Compound, System, Method, Remark, Result
transition state of sulfur in-diffusion at the aluminum-terminated Al3Ta(110) surface, "1.4 S atoms/nm², between its most stable site on the surface and that 2.15 to 5 Å deep", rev-vdW-DF2, the saddle leads to a state with a displaced host atom, height of S above the clean surface's top atoms -4.17 Å; distance from S to the nearest Al 2.22 Å; distance from S to the nearest Ta 2.25 Å; Bader charge of S -2.02 e
S in place of one Ti atom 0.2 Å below the Si/Ti-terminated Ti5Si3(0001) surface, S relaxes off the site, rev-vdW-DF2, -, height of S above the clean surface's top atoms -1.09 Å; displacement of S from the lattice site 1.95 Å; distance from S to the nearest Ti 2.30 Å; Bader charge of S -1.25 e; largest displacement of a host atom 0.24 Å
S in place of one Ti atom 2.8 Å below the Si/Ti-terminated C54-TiSi2(131) surface, "axes a < b < c, S relaxes off the site", rev-vdW-DF2, "metastable, as a structure with a displaced host atom lies lower", height of S above the clean surface's top atoms -2.52 Å; displacement of S from the lattice site 0.97 Å; distance from S to the nearest Si 2.18 Å; distance from S to the nearest Ti 2.49 Å; Bader charge of S -1.30 e; largest displacement of a host atom 0.49 Å
"S_Mo in MoSi2(10-11) (hexagonal, Si termination, site depth 2.4 Å)", S relaxes off the site, rev-vdW-DF2, "metastable, as a structure with a displaced host atom lies over 1 eV lower", height of S above the clean surface's top atoms -2.57 Å; displacement of S from the lattice site 0.84 Å; distance from S to the nearest Si 2.18 Å; distance from S to the nearest Mo 2.46 Å; Bader charge of S -1.24 e; largest displacement of a host atom 0.33 Å
atomic S on the Al-terminated γ-TiAl(110) surface, "indices of the four-atom cell, 1.5 S atoms/nm², most stable site", rev-vdW-DF2, -, height of S above the clean surface's top atoms 0.83 Å; distance from S to the nearest Al 2.35 Å; distance from S to the nearest Ti 2.53 Å; Bader charge of S -1.47 e
sulfur interstitial in the subsurface region of PtSi(011) (Si-terminated), "axes b < a < c, 1.3 S atoms/nm², most stable site 2.37 to 4.73 Å deep", rev-vdW-DF2, "metastable, as a structure with a displaced host atom lies lower", height of S above the clean surface's top atoms -4.83 Å; distance from S to the nearest Si 2.09 Å; distance from S to the nearest Pt 2.31 Å; Bader charge of S -0.74 e
sulfur interstitial in the subsurface region of Mo3Si(110) (Si-terminated), "1.5 S atoms/nm², most stable site up to 2.15 Å deep", rev-vdW-DF2, "a host atom moved far off its site; metastable, as a structure with a displaced host atom lies lower", height of S above the clean surface's top atoms -1.14 Å; distance from S to the nearest Mo 2.20 Å; distance from S to the nearest Si 2.39 Å; Bader charge of S -1.05 e
single S_Co defect in the first atomic layer of CoSi2(110) (Co/Si termination), S relaxes off the site, rev-vdW-DF2, -, height of S above the clean surface's top atoms 1.43 Å; displacement of S from the lattice site 2.01 Å; distance from S to the nearest Si 2.22 Å; Bader charge of S -1.13 e; largest displacement of a host atom 0.23 Å